{"compound": "clean Cu(111) vs. amorphous Al2O3 with 7.2 OH/nm²", "system": "initial uptake of (cyclopentadienyl)trimethoxohafnium with no inhibitor, precursor pressure of 10 Pa", "method": "transition-state theory on rev-vdW-DF2//r2SCAN+rVV10 (no better than guessing on published processes)", "remark": "this method missed its lab check on sticking probabilities; first steps on ideal surfaces, not a film's selectivity; one patch of a glass that a learned potential made; the slab has a lower form; this approach missed its lab check on selectivity", "log10 of the uptake rate on Cu(111) over that on Al2O3 (150 °C)": -7.6, "log10 of the uptake rate on Cu(111) over that on Al2O3 (250 °C)": -7.7}